Computed values

With PBEsol on HSE06 geometries, we obtain for the Os$_{Al}$ defect in wurtzite AlN (P6$_{3}$mc) (charge -1, spin 1, about C3v symmetry, nucleus: Os with 4 N at 2.11 to 2.17 Å, part of the defect and with the most spin) (remark: transition-metal guests' couplings missed their lab check; much of the isotropic part may be the PAW potential's error; the PAW potential made test molecules' isotropic parts too large; the orbital term is left out, and may be large; the isotropic part lacks core polarization) an isotropic hyperfine parameter a of ¹⁸⁹Os of -102 MHz.